According to r²SCAN, AuCo4Ta (space group F-43m) has a reflectance (450 nm) of 56 %, a reflectance (550 nm) of 56 %, a reflectance (633 nm) of 57 % and a reflectance (650 nm) of 58 %. At the r²SCAN level, Ba3C3N3Ni (space group P6_3/m) shows a reflectance (450 nm) of 24 %, a reflectance (550 nm) of 37 %, a reflectance (633 nm) of 38 % and a reflectance (650 nm) of 39 %. At the r²SCAN level, Au4Ba3Ga2Mg2 (space group P-3m1) shows a reflectance (450 nm) of 69 %, a reflectance (550 nm) of 66 %, a reflectance (633 nm) of 62 % and a reflectance (650 nm) of 62 %. According to r²SCAN, AgNTi2 (space group R-3m) has a reflectance (450 nm) of 50 %, a reflectance (550 nm) of 49 %, a reflectance (633 nm) of 45 % and a reflectance (650 nm) of 45 %. At the r²SCAN level, Ca2Rh3IrGa4 (space group P-4m2) shows a reflectance (450 nm) of 56 %, a reflectance (550 nm) of 60 %, a reflectance (633 nm) of 63 % and a reflectance (650 nm) of 63 %. At the r²SCAN level, CuHf3 (space group P4/mmm) shows a reflectance (450 nm) of 49 %, a reflectance (550 nm) of 60 %, a reflectance (633 nm) of 59 % and a reflectance (650 nm) of 59 %. At the r²SCAN level, Ni3RuY4 (space group P4/mmm) shows a reflectance (450 nm) of 43 %, a reflectance (550 nm) of 45 %, a reflectance (633 nm) of 51 % and a reflectance (650 nm) of 52 %. At the r²SCAN level, LaYPt2 (space group Amm2) shows a reflectance (450 nm) of 47 %, a reflectance (550 nm) of 44 %, a reflectance (633 nm) of 37 % and a reflectance (650 nm) of 36 %. At the r²SCAN level, Al6Ga12Mo (space group R-3) shows a reflectance (450 nm) of 70 %, a reflectance (550 nm) of 69 %, a reflectance (633 nm) of 71 % and a reflectance (650 nm) of 72 %. According to r²SCAN, IrAuZn2 (space group I4/mmm) has a reflectance (450 nm) of 49 %, a reflectance (550 nm) of 57 %, a reflectance (633 nm) of 60 % and a reflectance (650 nm) of 60 %. At the r²SCAN level, SrLaCu3 (space group Cmcm) shows a reflectance (450 nm) of 47 %, a reflectance (550 nm) of 56 %, a reflectance (633 nm) of 68 % and a reflectance (650 nm) of 69 %. According to r²SCAN, As3Ge3Sc10 (space group P-62m) has a reflectance (450 nm) of 44 %, a reflectance (550 nm) of 42 %, a reflectance (633 nm) of 45 % and a reflectance (650 nm) of 46 %.